| Compound | Case | Method | Remark | log10 uptake-rate ratio, Mo(110) over SiOCH, at 150 °C (lower bound) | Maximum log10 ratio of uptake rates, Mo(110) over SiOCH, at 150 °C (upper bound) |
|---|---|---|---|---|---|
| bare Mo(110) versus methylated amorphous SiO2 (a model of SiOCH), with 2.8 Si-CH3 and 1.4 OH per nm² | initial uptake of bis(ethylcyclopentadienyl)ruthenium with no inhibitor, precursor at 10 Pa | transition-state theory on optB88-vdW//r2SCAN+rVV10 (no better than guessing on published processes) | r2SCAN+rVV10 missed its lab check on sticking probabilities; first steps on ideal surfaces, not a film's selectivity; one patch of a glass that a learned potential made; the limits are for a further step that takes 1 s or no time; the slab may have a lower form; this approach missed its lab check on selectivity; uptake on Mo(110) may be too high; uptake on SiOCH may be too high | 14.4 | 18.1 |